Calculated properties

MnCrTi3(PO4)6 (P1) by r²SCAN+U shifted to the HSE06 gap → refractive index at 589 nm at 21° to the c axis 1.92, refractive index at 589 nm in a direction 42° from the b axis 2.04, refractive index for 589 nm light polarised at an angle of 34° to the a-axis 2.11
Ag2Au4Zn (Cmmm) by r²SCAN → silver electric field gradient (V_zz) -1.88 ×10²¹ V/m², EFG asymmetry (Ag) 0.90, zinc electric field gradient (V_zz) -1.97 ×10²¹ V/m², EFG asymmetry (Zn) 0.01, magnitude of C_Q(Zn) 5.81 MHz, highest nuclear quadrupole resonance frequency of zinc 1.74 MHz
LaTlBr4 (C2/c, No. 15) by HSE → theoretical direct band gap 4.72 eV, theoretical E_gap with SO coupling 4.59 eV, theoretical smallest same-k valence-to-conduction gap with SOC 4.64 eV
SnNb3P6O24 (R3, No. 146) by r²SCAN → tin electric field gradient (V_zz) 0.76 ×10²¹ V/m², EFG asymmetry (Sn) 0.00